Simulation summary

When InAl3PAs3 [#25] is calculated with HISS, the theoretical maximum bandgap in the neighbourhood of the Fermi energy is 2.143 eV and the theoretical occupied-unoccupied gap is 2.143 eV.
When Mn at the Cd position (next to 2 S, 1 Se and 1 Te) in Cd6S4SeTe [#1] (site fraction 1/12) is calculated with DFT (r2SCAN), the substitution energy E_sub is -0.41 eV.
We ran r2SCAN+SOC on Cs2Lu2Bi2S [#139] and found that its D(E) averaged from about 0.4 eV below to about 0.4 eV above EF is 0.198 states/eV per atom.
We ran MVS on Mo3Co [#223] and found that its net magnetization is 0.57 μ_B/atom.
We ran EAM (force field) on Ag5Cu3 [#160] and found that its wavenumber of the lowest-lying optical phonon at the Brillouin zone centre (negative if imaginary) is 31.78 cm^-1.
We ran MACE-MPA-0 (machine-learned potential) on Ga at the B position in β-NaBH4 [#137] (site fraction 1/8) and found that its substitution energy E_sub is 1.99 eV.
We ran WC on Se at the P position (site 1 of 2) in AlB3P2As2 [#156] (site fraction 1/8) and found that its D(E) averaged from about 0.4 eV below to about 0.4 eV above EF is 0.167 states/eV per atom.
We ran DFT (r2SCAN) on Cl at the O position (site 1 of 9) in GaAlO3 [#8] (site fraction 1/27) and found that its substitution energy E_sub is 8.58 eV.
We ran DFT-PBEsol on a (11-20) slab of CaZrP2 [#160] (7.6 Å slab) and found that its VBM depth below vacuum is 3.79 eV.
We ran DFT (LDA) on GaPSe4 [#2] and found that its theoretical maximum bandgap in the neighbourhood of the Fermi energy is 0.759 eV and its theoretical occupied-unoccupied gap is 0.759 eV.
We ran DFT-PBEsol on a neutral Ca antisite on the Y site in Ba2CaYTe4 [#10] (32-atom cell, chemical potentials of the pure elements) and found that its defect formation enthalpy ΔHf is -0.49 eV.
When Ni at the Au position in La2Au [#62] (site fraction 1/8) is calculated with r2SCAN+rVV10, the D(E) averaged from about 0.4 eV below to about 0.4 eV above EF is 0.893 states/eV per atom.
When I at the Se position (next to 1 Mn and 3 Sb) in MnSb4Se7 [#12] (site fraction 1/21) is calculated with DFT (LDA) (remark: not the ground state; doubtful: the moment doesn't fit the electron count, so bands are partly filled on this k-mesh), the theoretical occupied-unoccupied gap is 0.000 eV.
We ran r2SCAN+SOC on a (001) slab of Au4Cu4Ge [#139] (5.7 Å slab) (remark: doubtful) and found that its D(E) averaged from about 0.2 eV below to about 0.2 eV above EF is 0.218 states/eV per atom.
We ran hybrid DFT (HSE06) on a (10-11) slab of WPd4 [#166] (9.5 Å slab) and found that its theoretical electronic band gap is 0.00 eV.
When Ag at the Pt position in CrPtPd6 [#123] (site fraction 1/4) is calculated with mBEEF (remark: doubtful: it includes the strain energy of another functional's geometry), the substitution energy E_sub is 0.06 eV.